Simulation summary

Task: estimate the HSE06@PBE result for ordered InSe0.75S0.25 [P3m1].
Answer: calculated smallest direct gap 0.998 eV

Task: estimate the PET-OMAD-S (machine-learned potential) result for C1 Cl1 La1 N2 [P21/m] (under biaxial strain of +3% in the (001) plane).
Answer: energy relative to the unstrained cell 11.69 meV/atom and mean in-plane stress, positive in tension 3.727 GPa

Q: What does GGA-PBEsol give for Al2 N1 P1 [R3m] (under biaxial strain of -1.5% in the (0001) plane) (remark: without LO-TO splitting)?
A: The top optical phonon is 646 cm-1.

Task: estimate the rev-vdW-DF2 result for C2 Si1 Ti1 [P-6m2].
Answer: energy of formation 0.2 eV/atom

Q: What does LDA give for a sheet of TiVP2S6 (-1.6% biaxial strain in its plane)?
A: The mean distance to the nearest neighbour is 2.115 Å, the height between the outermost atoms is 3.172 Å, the shortest distance from V to its first shell of neighbours is 2.399 Å and the longest distance from V to its first shell of neighbours is 2.399 Å.

Q: What does GGA-PBEsol give for Ag1 Al1 Cu1 Pt1 [Pmmm]?
A: The density of states within about 0.2 eV of the Fermi level is 0.382 states/eV per atom and the mean Fermi velocity is 6.925 10⁵ m/s.

Task: estimate the GGA-PBE result for In2 Ir1 Li1 [Fm-3m].
Answer: elastic constant C44 68.74 GPa, Poisson's ratio (Hill average) 0.334, longitudinal speed of sound in a polycrystal 3.922 km/s, transverse speed of sound in a polycrystal 1.958 km/s and elastic Debye temperature 252.5 K

Q: What does WC give for Co2 Fe3 Mn1 [P4/mmm]?
A: The density of states within about 0.2 eV of the Fermi level is 0.837 states/eV per atom, the spin polarisation near the Fermi level is 12.43 % and the largest spin moment on one atom is 2.725 μB.